DFT results

formula  space group  functional  result
C7H7NO4S  P2_1/c  r2SCAN+rVV10  energy offset between the first and second valence bands 0.00 eV
CrNpOSe2  C2/m  DFT-r2SCAN  3d-projected electron count per Cr site in the occupied bands 4.5; chromium 3d band centre (filled states only, Fermi level at zero) -2.75 eV; 6d-projected electron count per Np site in the occupied bands 1.4; neptunium 6d band centre (filled states only, Fermi level at zero) -4.33 eV; 5f-projected electron count per Np site in the occupied bands 4.2; neptunium 5f band centre (filled states only, Fermi level at zero) -0.53 eV
Fe2NiPd  P4/mmm  DFT-r2SCAN  magnetization M 1.75 Bohr magnetons per atom
C26H22Cu3N8O10  P-1  r2SCAN+rVV10  mean Bader effective charge QB of Cu 0.97 e; mean Bader effective charge QB of C 0.59 e; mean Bader effective charge QB of O -1.24 e; mean Bader effective charge QB of N -1.31 e; mean Bader effective charge QB of H 0.21 e